{"compound": "C3H20N4Te10", "space_group": "No. 42", "method": "r²SCAN+rVV10", "E_form [eV per atom]": 0.12}
{"compound": "SnPbSTe", "space_group": "No. 119", "method": "PET-OMat-S (machine-learned potential)", "E_form [eV per atom]": -0.37}
{"compound": "NbNiCo2", "space_group": "P4/mmm", "method": "SOGGA11", "remark": "doubtful: it includes the strain energy of another functional's geometry", "E_form [eV per atom]": -0.18}
{"compound": "PdNi11Ta2Ca2", "space_group": "No. 139", "method": "SevenNet-0 (machine-learned potential)", "E_form [eV per atom]": -0.15}
{"compound": "Ti2Cu7", "space_group": "Fmmm", "method": "PET-OMat-S (machine-learned potential)", "E_form [eV per atom]": -0.04}
{"compound": "La2Te2S", "space_group": "No. 166", "method": "rev-vdW-DF2", "E_form [eV per atom]": -1.65}
{"compound": "ZrRhAgSn", "space_group": "F-43m", "method": "BLYP", "E_form [eV per atom]": -0.32}
{"compound": "Bi4P2Se3", "space_group": "No. 164", "method": "r²SCAN+D3(BJ)", "E_form [eV per atom]": -0.19}